Computed values

Compound & Case & Functional & Remark & Core-level O 1s binding energy (from the vacuum level of the adsorbate-free surface, calibrated to one measured line) [eV] & Core-level O 1s binding-energy shift (relative to the substrate's own line) [eV] \\
\hline
(101) face of alpha-cristobalite (SiO$_{2}$) bearing 4.9 OCH$_{3}$ groups per square nanometer & surface O atom (bonded to H and Si; donating an H bond to Br; 1.3 Å below the adsorbate-free surface's top heavy atom) beside reacted HBr (split into CH3Br (with CH3 from the slab, with no bond to the surface) and H (on O)), coverage 0.61 × 10¹⁴ cm⁻² & PBEsol ΔSCF on r2SCAN+rVV10 geometries & its lab check passed, but had no case like this; other products may be lower & 537.11 & 0.25 \\
clean (001) face of HfO$_{2}$ in the monoclinic phase & surface O atom (bonded to 2 Hf, and to Si of the adsorbate; 0.1 Å below the adsorbate-free surface's top heavy atom; one of 2 alike) beside reacted trisilylamine (split into H8NSi3 (on Hf and O) and H (on Hf)), coverage 0.95 × 10¹⁴ cm⁻² & PBEsol ΔSCF on r2SCAN+rVV10 geometries & its lab check passed, but had no case like this; the surface is metastable, as it has a lower form; other products may be lower & 536.63 & 0.45 \\